| compound | case | functional | remark | result |
|---|---|---|---|---|
| amorphous In-Ga-Zn oxide (In:Ga:Zn = 2:1:3) | In atom (bonded to 5 O at 2.08 to 2.25 Å), defect-free, quenched sample 3 | LAK on r2SCAN geometries | such values missed their lab check, which had only other elements; a learned potential made the glass | quadrupole coupling C_Q of ¹¹⁵In 102 MHz |
| initially clean Ta(110) after adsorption of 9.8 Cl atoms per nm² | removal of one surface atom as Ta(g), 0.92 nm² slab cell | RPBE//r2SCAN+rVV10 | not checked against measurements; an upper bound | removal energy (at the easiest site found, with any ligands taken from the surface) 7.89 eV |
| a regular Si-Si bond with added H and F near the interface of Si4O5N2 on Si(001) | 1.0 Å into the Si from interface 1 | HISS | one site in one model; the same calculation in HSE06 missed its lab check | transition level above valence band of Si (+2/0) 0.17 eV |
| Ti substituting for W at the coincidence interface of tetragonal WSi2(110) with Ti-terminated TiN(111) | one solute atom per 0.71 nm², matched at 4:9 surface cells, rotated by 0.2°, TiN strained by 1.2% and 0.4% | r2SCAN | this method missed its lab check; an idealized interface, with no sites tried inside the TiN; the conductor would break within itself first | Rice-Wang change in the work of separation per solute atom (negative if embrittling) (solute on the WSi2 fracture surface) -0.56 eV; change in the work of separation per area (solute on the WSi2 fracture surface) -0.13 J/m² |
| gaseous Mo(NtBu)2Me | name: bis(tert-butylimido)(methyl)molybdenum | G0W0@ωB97X-D3(BJ)//ωB97X-D3(BJ) | not checked against measurements | binding energy of occupied level 13 (counted from the highest, with levels of like energy grouped) 13.0 eV; binding energy of occupied level 14 (counted from the highest, with levels of like energy grouped) 13.5 eV; binding energy of occupied level 15 (counted from the highest, with levels of like energy grouped) 13.8 eV; binding energy of occupied level 16 (counted from the highest, with levels of like energy grouped) 15.0 eV; binding energy of occupied level 17 (counted from the highest, with levels of like energy grouped) 15.2 eV; binding energy of occupied level 18 (counted from the highest, with levels of like energy grouped) 15.4 eV |
| amorphous InGaO_x (In/Ga = 1/5) | Ga atom (neighbours O at 1.87, 1.90, 1.96 and 1.98 Å; H at 1.61 Å; nearest metal Ga at 2.75 Å; 1.61 Å from the defect) at an O vacancy with two H 3.9 and 4.1 Å away (charge 0; as two H on metals; the missing O was bonded to 3 Ga; the metals nearest to the vacant site are Ga at 2.1 Å, Ga at 2.1 Å, Ga at 2.8 Å, Ga at 2.9 Å and Ga at 2.9 Å) | LAK on r2SCAN geometries | such values missed their lab check; a learned potential made the glass; includes a lasting rearrangement of the glass | quadrupole coupling C_Q of ⁷¹Ga -26.4 MHz; field-gradient asymmetry η 0.51 |
| pristine Si(100) in the p(2×2) buckled-dimer reconstruction after an uptake of 5.1 HBr nm⁻² | recoil ejection of SiH2 from the surface, individual trajectory after a 6.18 eV surface-normal kick toward the vacuum on SiH2 as a whole, linked to the slab by 2 Si–Si bonds, its Si located 2.05 Å below the uppermost atom, 1.18 nm² cell at 0 K | r2SCAN molecular dynamics | - | greatest force pulling the SiH2 back 3.69 eV/Å; rise of the SiH2 at the greatest force 0.97 Å; angle of its flight from the normal (as the SiH2 comes clear) 5 degrees; kinetic energy of its lateral motion (as the SiH2 comes clear) 0.00 eV; kinetic energy of its rotation and vibration (as the SiH2 comes clear) 0.01 eV; kinetic energy of the slab (as the SiH2 comes clear) 0.58 eV |
| complex of a Ga vacancy and 2 added H near the a-Al2O3/a-InGaZnO4 interface | 2.2 Å into the a-InGaZnO4 from interface 1 | HSE06 | one site in one model | net spin moment (charge state +2) 1 μB; largest Hirshfeld spin of one atom, on O (charge state +2) 0.49 μB |
| a-SiO2 terminated by OH at an areal density of 4.1 nm⁻² | band of the Si-O stretch of O bonded to Hf and Si (mixed with the C-C stretch of CH3 bonded to C; the higher in wavenumber of 2 such; one mode per cell) at the reacting site before the step (O)2Hf(NEtMe)2* + H2O → (O)2Hf(NEtMe)(OH)* + HNEtMe (earlier: Hf(NEtMe)4 binds at O-H and loses NEtMe as HNEtMe, then the grafted group loses NEtMe as HNEtMe to another O-H), 1.5 nm² per periodic cell | r2SCAN+rVV10 | not checked against measurements; one small patch, and a learned potential made the glass | infrared intensity (per cell, field normal to the surface) 100 km/mol |
| reaction Ir(MeCp)(chd)* → Ir(MeCp)* + chd* on Ir(111) precovered with 5.6 NH per nm² | 1.61 nm² cell, chd: 1,3-cyclohexadiene | harmonic transition-state theory on rev-vdW-DF2 | this method missed its lab check on clean surfaces' barriers; the layer has a lower arrangement that the search missed; the search may have missed a lower arrangement of the layer; a lower path, on which other bonds change too, may exist; DFT didn't follow the whole path; may be too fast, as any rise to the separated fragments isn't counted | log10 of the forward rate constant in s⁻¹ (200 °C) -6.3; log10 of the forward rate constant in s⁻¹ (300 °C) -2.8; log10 of the forward rate constant in s⁻¹ (400 °C) -0.3; log10 of the reaction probability per collision from the gas (300 °C, if the layer doesn't block it) -12.5 |
| gaseous CoCp(CO)(thf) | name: carbonyl(cyclopentadienyl)(tetrahydrofuran)cobalt | B2GP-PLYP-D3(BJ)//ωB97X-D3(BJ) | not checked against measurements; a ground state's spin is unsure; spin-contaminated | vertical ionization energy 6.20 eV; adiabatic ionization energy 5.52 eV; adiabatic electron affinity (the anion is in loosely held pieces) 0.85 eV |
| gas-phase silylation Ti(CH3)2Cp2 + SiH4 → Ti(SiH3)(CH3)Cp2 + CH4 | - | ωB97M-V//ωB97X-D3(BJ) | - | Eckart tunneling factor at the highest transition state (100 °C) 1.4; Eckart tunneling factor at the highest transition state (200 °C) 1.2; Eckart tunneling factor at the highest transition state (300 °C) 1.2; Eckart tunneling factor at the highest transition state (400 °C) 1.1 |
| (0001) surface of β-Si3N4 with 6.0 NH2 nm⁻² and 6.0 NH nm⁻² | etch step (*N)2(*NH)Si(NH2) + HF(g) + HF(g) → (*N)(*NH)SiF(NH2) + *NH + HF(g) (HF breaking the Si-N back bond (to *N), with a second HF as the proton's relay), 1.50 nm² slab cell | rev-vdW-DF2//r2SCAN+rVV10 | r2SCAN+rVV10 missed its lab check on barriers; a higher saddle may lie on the way; the saddle covers only a later part of the step; the saddle covers only part of the step | reverse barrier (from an intermediate) 0.08 eV |
| freestanding rutile-type TiO2 (P42/mnm) nanosheet with (001) faces and a thickness of 10 cation layers | (2×2) surface cell of 84 Å², 4 HF adsorbed per side | r2SCAN+rVV10 | not checked against measurements | mean bond length of F bound to 1 cation (at the surface) 1.81 Å; mean Bader charge of F bound to 1 cation (at the surface) -0.67 e; mean bond length of O bound to 2 cations (at the surface) 1.82 Å; mean Bader charge of O bound to 2 cations (at the surface) -1.07 e; mean bond length of OH bound to 2 cations (at the surface) 2.01 Å; mean Bader charge of OH bound to 2 cations (at the surface) -0.61 e |
| amorphous indium gallium zinc oxide with an atomic ratio of In:Ga:Zn = 1:3:2 | Zn atom (neighbours O at 1.86 and 1.89 Å; nearest metal Ga at 2.79 Å; 1.39 Å from the defect) at an O vacancy with one H 3.9 Å away (charge 0; as H on metal; the missing O was bonded to 2 Ga and 1 Zn; the metals nearest to the vacant site are Zn at 1.4 Å, Ga at 1.9 Å, Ga at 2.3 Å, Zn at 3.1 Å and Zn at 3.7 Å) | HSE06 on r2SCAN geometries | not checked against measurements; a learned potential made the glass; the isotropic part lacks core polarization; this form is never the stable one in HSE06 | isotropic ⁶⁷Zn hyperfine coupling 184 MHz; principal ⁶⁷Zn hyperfine value (smallest in size) 170 MHz; principal ⁶⁷Zn hyperfine value (middle in size) 177 MHz; principal ⁶⁷Zn hyperfine value (largest in size) 204 MHz |
| Si0.5Ge0.5 biaxially strained to match the underlying Si(001) substrate | Ge atom (bonded to 2 Ge at 2.46 Å and 1 Si at 2.46 Å; 2.1 Å from the defect's centre; 4.7 Å into the Si0.5Ge0.5 from the interface) at a Si vacancy (charge -2; 3.5 Å into the Si0.5Ge0.5 from the interface) in a stack | HSE06 ΔSCF | atoms' shifts narrowly missed their lab check; one small model of the interface | core-level Ge 2p binding-energy shift (relative to the same atom without the defect) -0.99 eV |